Simulation summary

| Crystal | Case | Method | Remark | Desorption energy of the gaseous product [eV] |
|---|---|---|---|---|
| hydroxylated α-cristobalite SiO2(101) with 4.9 single silanols per nm² | reaction O-Mn(iPr-amd)* + NH3 → O-Mn(NH2)* + HiPr-amd (co-reactant's ligand exchange; following O-H* + Mn(iPr-amd)2 → O-Mn(iPr-amd)* + HiPr-amd; the grafted Mn is bonded to one O and one OH of the surface; iPr-amd = N,N'-diisopropylacetamidinato), 1.63 nm² supercell | r2SCAN+rVV10 | not checked against measurements; includes a rearrangement after desorption; other bonds change too | -0.04 |